a 6-atom Co cluster on TiN(111), with a full layer of O in the places of the next N, and H on one O in three (lowest heaped or upright form) was studied in r2SCAN+rVV10 (remark: an idealized termination), where its shortest Co-Co distance in the cluster equals 2.24 angstrom, its min. distance to a surface oxygen atom equals 1.86 angstrom, its Bader net charge on the supported cluster (positive = electron-deficient) equals 0.84 e, its Hirshfeld-partitioned net spin moment on the supported cluster equals 12.9 μ_B and its adhesion energy from a single-point free-cluster reference at the supported geometry (positive if bound) equals 4.08 eV.